Computed values

Formula, Case, Method, Remark, "Mean S-Ru ICOHP (added S bonded to 3 Ru, in an fcc hollow) [eV]", "Mean S-Ru bond order ICOBI (added S bonded to 3 Ru, in an fcc hollow)"
"ruthenium (0001) surface, bare before adsorption, with 5.3 × 10¹⁴ S atoms/cm² adsorbed", 0.76 nm² surface cell, r²SCAN+rVV10, from a provisional projection, -3.18, 0.55